DFT results

According to HSE06, In₂Al₂PAs₃ (P-4m2, No. 115) (ε_biax = +2% in the (110) plane) has a lattice constant a of 4.128 Å, a lattice constant c of 11.92 Å, a density of 4.412 g/cm³, a mean distance to the nearest neighbour of 2.518 Å, a shortest distance from P to its first shell of neighbours of 2.564 Å and a longest distance from P to its first shell of neighbours of 2.564 Å.